RPBE+D3 run on Hg2Mg3Li3 (space group P-6m2), Cu at the Hg position (site 2 of 2), 1/6 substitution (remark: doubtful) finished: density of states N(E) averaged over approximately EF ± 0.4 eV = 0.341 states/eV per atom
revTPSS run on Hf4CN3 (space group I4/mmm), B at the N position (site 2 of 2), 16.7% B doping finished: density of states N(E) averaged over approximately EF ± 0.4 eV = 0.226 states/eV per atom
r²SCAN+SOC run on TaN (space group P-6m2), Hf at the Ta position, 12.5% Hf doping, -2.4% biaxial strain in the (0001) plane finished: density of states N(E) averaged over approximately EF ± 0.4 eV = 0.209 states/eV per atom
LDA run on Pt3SSe5 (space group P3m1), Sb substituting for Se (site 3 of 5), 20% Sb finished: density of states N(E) averaged over approximately EF ± 0.4 eV = 0.312 states/eV per atom
rSCAN run on Ti4CN3 (space group Pm-3m) finished: density of states N(E) averaged over approximately EF ± 0.4 eV = 0.341 states/eV per atom
PBEsol run on Ni2YB2C (space group I4/mmm) finished: density of states N(E) averaged over approximately EF ± 0.4 eV = 0.393 states/eV per atom
LDA run on ordered HfSSe0.5Te0.5 (space group Pm), neutral F interstitial defect, supercell size: 24 atoms finished: density of states N(E) averaged over approximately EF ± 0.4 eV = 0.173 states/eV per atom
PBEsol run on Ru2BiMnO6 (space group R3) (remark: doubtful: the average over energy may be far from the value at the Fermi level itself, and can even change the other way) finished: density of states N(E) averaged over approximately EF ± 0.4 eV = 0.530 states/eV per atom, spin polarisation in the vicinity of the Fermi level = 38.42 %
GFN1-xTB (tight binding) run on MoW2NbS8 (space group Pmm2), neutral W vacancy (site 2 of 2), supercell size: 24 atoms finished: density of states N(E) averaged over approximately EF ± 0.4 eV = 0.578 states/eV per atom
r²SCAN+rVV10 run on Co3S4 (space group I4_1/amd), Ga at the Co position (4-fold site), 1/12 substitution finished: density of states N(E) averaged over approximately EF ± 0.4 eV = 0.290 states/eV per atom, spin polarisation in the vicinity of the Fermi level = -48.90 %, total spin magnetic moment of the cell = 8.05 Bohr magnetons, maximum spin magnetic moment on a single atom = 2.134 Bohr magnetons
r2SCAN run on Y3Hf3CoHg2 (space group Amm2) finished: density of states N(E) averaged over approximately EF ± 0.4 eV = 1.051 states/eV per atom
r²SCAN+rVV10 run on K2OsBr6 (space group Fm-3m), neutral K vacancy, 36-atom cell finished: density of states N(E) averaged over approximately EF ± 0.4 eV = 0.319 states/eV per atom, spin polarisation in the vicinity of the Fermi level = -97.22 %, total spin magnetic moment of the cell = 9 Bohr magnetons, maximum spin magnetic moment on a single atom = 1.657 Bohr magnetons